Calculated properties

r2SCAN run on strontium gadolinium oxide (Sr₂GdO₄) (space group Pbam, No. 55), neutral oxygen vacancy (VO), 4g site at (0.23, 0.05, 0), under O-rich conditions finished: energy of formation = 0.92 eV
r2SCAN run on Ruddlesden–Popper Sr₃Ru₂O₇ (space group I4/mmm, No. 139), neutral strontium vacancy (VSr), in the strontium-rich limit, 4e position at fractional coordinates 0, 0, 0.18 finished: energy of formation = 5.27 eV
r2SCAN run on ruthenium aluminum boride (Ru₃Al₂B₂) (space group Cmmm, No. 65), neutral ruthenium vacancy (VRu), Wyckoff 4i, x = 0, y = 0.17, z = 0, ruthenium-rich growth finished: energy of formation = 1.03 eV
r2SCAN run on silver bismuth cadmium oxide (Ag₃BiCd₂O₆) (space group C2/m, No. 12), neutral oxygen vacancy (VO), 8j, frac. coords. 0.09 0.35 0.33, μ_O at the O-rich limit finished: energy of formation = 1.75 eV